First-principles data

- nitrided SiO2 on (001) silicon, Si atom (bonded to 1 Cl at 2.06 Å and 3 Si at 2.34 to 2.39 Å; bonded to the added Cl; 1.4 Å into the Si from the interface) at a Si dangling bond (backed by three Si) with added Cl (charge 0; 0.4 Å into the Si from the interface) in a stack: r²SCAN ΔSCF on HSE06 geometries (remark: atoms' shifts narrowly missed their lab check; one small model of the interface; the frozen core made Si's shifts 12% too large in test molecules) core-level Si 2p binding-energy shift (relative to the same atom without the defect) 0.73 eV